{"compound": "CH₃* on Ru(0001) at an acac precoverage of 2.5 nm⁻²", "system": "1.59 nm² cell, acac: acetylacetonate", "method": "r2SCAN+rVV10//rev-vdW-DF2", "remark": "the same calculation in rev-vdW-DF2 missed its lab check on clean surfaces; the clean surface's cell may differ in width", "change in adsorption energy from the clean surface (positive if weaker) [eV]": 0.02}
{"compound": "CH₃CH(CH₃)OH adsorbed on the (111) face of iridium with an existing adlayer of 1.9 EtCp/nm²", "system": "1.61 nm² surface supercell", "method": "r2SCAN+rVV10//rev-vdW-DF2", "remark": "the same calculation in rev-vdW-DF2 missed its lab check on clean surfaces; the clean surface's cell may differ in width; it binds differently on the clean surface", "change in adsorption energy from the clean surface (positive if weaker) [eV]": 0.23}
{"compound": "TiI4 adsorbed on Al-terminated γ-TiAl(110) precovered with 8.8 CH3 per nm²", "system": "1.37 nm² cell", "method": "rev-vdW-DF2", "remark": "this method missed its lab check on clean surfaces; the surface itself rearranges; the layer rearranges into a lower form than its reference; the layer has a lower arrangement that the search missed; the search may have missed a lower arrangement of the layer; may include a further rebuilding of the surface; the layer is metastable; it binds differently on the clean surface", "change in adsorption energy from the clean surface (positive if weaker) [eV]": 0.27}
{"compound": "Ni(iPr-amd)2 adsorbed on Ni/Si-terminated NiSi(111) precovered with 2.6 H per nm²", "system": "1.54 nm² cell, iPr-amd: N,N'-diisopropylacetamidinate", "method": "rev-vdW-DF2", "remark": "this method missed its lab check on clean surfaces; the layer rearranges into a higher form than its reference, and a lower one may exist; it binds differently on the clean surface", "change in adsorption energy from the clean surface (positive if weaker) [eV]": 0.05}